DFT results

Task: estimate the GGA-PBEsol result for rutile-type O2Zr (ε_biax = -0.75% in the (001) plane).
Answer: cell length a 4.817 Å, lattice parameter c 3.259 Å, mass density 5.410 g/cc, ⟨dNN⟩ 2.084 Å, distance from zirconium to the closest atom in its first coordination shell 2.084 Å and longest Zr–X distance (X = first-shell neighbor) 2.099 Å
Experimentally, unstrained O2Zr (monoclinic, P21/c) has a density of 5.65 g/cm³.

Task: estimate the PBE+D3(BJ) result for Al2CS [P3m1].
Answer: volume per atom 15.4 A^3/atom